Calculated properties

## hydrogen-passivated Si(100)-2×1 surface with one H bonded to each dimer Si atom, reaction Si-H* + Ta(NMe2)5 → Si-NMe2* + TaH(NMe2)4 (ligand's swap with surface hydrogen), 1.18 nm² cell
r2SCAN+rVV10 results
change in the slab's outward dipole per supercell on going from the initial surface to the saddle point: 0.78 e Å
q_Hirshfeld(reacting Si) at the TS: 0.11 e
q_Hirshfeld(reacting H) at the TS: -0.10 e
q_Hirshfeld(reacting Ta) at the TS: 0.94 e
q_Hirshfeld(reacting N) at the TS: -0.19 e
outward dipole moment change Δμ per cell after the reaction step, relative to the surface before it, excluding any gas-phase product: 0.19 e Å

## OH/H-terminated Si0.5Ge0.5(100) (OH on Si and H on Ge in each dimer, alternating sides of the row), etch step (*GeH)(*Si)2Si(OH) + HF(g) + H2O(g) → (*GeH)(*Si)2SiF + H2O(g) + H2O(g) (HF replacing OH, with H2O as the proton's relay), at the Si that starts bonded to O at 1.66, Si at 2.35, Si at 2.36 and Ge at 2.47 Å, whose 1.66 Å bond breaks, 1.22 nm² cell
r2SCAN+rVV10 results
remark: one random arrangement of the alloy
change in outward dipole moment per cell after the reaction step and removal of any gaseous product, relative to the surface before the step: -0.19 e Å